Calculations on cubic ordered Mg₀.₅Zn₀.₅Sc [No. 225] with r2SCAN yield a λ_ep of 0.296 and an electron mean free path at 300 K of 4.223 nm. Calculations on orthorhombic YPd [No. 63] with PBEsol yield a λ_ep of 0.266 and an electron mean free path at 300 K of 8.892 nm. Calculations on cubic ordered Ba₀.₅Sr₀.₂₅Ca₀.₂₅ [No. 216] with r2SCAN (remark: doubtful) yield a λ_ep of 0.189 and an electron mean free path at 300 K of 10.17 nm. Calculations on orthorhombic Sr₂CuZn [No. 38] (on the lattice of Sr2IrZn) with PBEsol yield a λ_ep of 0.274 and an electron mean free path at 300 K of 9.066 nm. With PBEsol, we obtain for FeB-type TiSi (-1% biaxial strain in the (001) plane) a λ_ep of 0.113 and an electron mean free path at 300 K of 16.26 nm. With r2SCAN, we obtain for orthorhombic LaScC [No. 59] (remark: doubtful) a λ_ep of 0.444 and an electron mean free path at 300 K of 3.220 nm. Calculations on CoNi3Si8 [Cmmm] with PBEsol yield a λ_ep of 0.194 and an electron mean free path at 300 K of 24.76 nm. Calculations on orthorhombic Ta₃MoSi₂ [No. 42] with r2SCAN yield a λ_ep of 0.617 and an electron mean free path at 300 K of 2.845 nm. Calculations on ZrTaNbSi6 [P2] with r2SCAN yield a λ_ep of 0.252 and an electron mean free path at 300 K of 16.33 nm. Calculations on monoclinic MgPt₂Si₂ [No. 12] with r2SCAN yield a λ_ep of 0.433 and an electron mean free path at 300 K of 8.068 nm. With r2SCAN, we obtain for orthorhombic NbV₂CN₂ [No. 38] (on the lattice of NbMo2CN2) a λ_ep of 0.581 and an electron mean free path at 300 K of 1.980 nm. Calculations on HfTi3 [Cmcm] with r2SCAN yield a λ_ep of 0.578 and an electron mean free path at 300 K of 2.811 nm. Calculations on MnP-type NiGe (+1.5% uniaxial strain along [010]) with PBEsol yield a λ_ep of 0.198 and an electron mean free path at 300 K of 14.18 nm. Calculations on delafossite PdCoO₂ [No. 166] (+3.6% shear strain between [11-20] and [1-100]) with PBEsol yield a λ_ep of 0.053 and an electron mean free path at 300 K of 47.14 nm. With r2SCAN, we obtain for cubic Zr₃Ag [No. 223] a λ_ep of 0.857 and an electron mean free path at 300 K of 2.186 nm. With r2SCAN, we obtain for Cd4LaY [F-43m] a λ_ep of 0.632 and an electron mean free path at 300 K of 3.901 nm.